Calculated properties

r2SCAN+U shifted to the HSE06 gap predicts that Li2TlMnCl8 (lithium thallium manganese chloride) (P-1) has a RI at 589 nm (vibration direction 49° from a) of 1.85, an index of refraction at 589 nm for light polarized 36° from the c-axis of 2.13 and a refractive index at 589 nm in a direction 46° from the b axis of 2.58.

r2SCAN+rVV10 gives La6SeS5 (C2/m) a maximum ρλ over the transport axes of 16.1 ×10⁻¹⁶ Ω m².